r²SCAN predicts that Sr$_{2}$Pd$_{4}$Sn$_{3}$ (space group Cmce, orthorhombic) has a bulk modulus B$_{0}$ of 84 GPa.

r²SCAN+U+rVV10 predicts that InCr(BO3)2 (space group R-3) has a bulk modulus B$_{0}$ of 198 GPa.

r²SCAN gives Ca2NiAlO5 (space group Ima2) a bulk modulus B$_{0}$ of 147 GPa.

r²SCAN gives Ti$_{6}$Al$_{2}$C (space group P$\bar{3}$m1, trigonal) a bulk modulus B$_{0}$ of 128 GPa.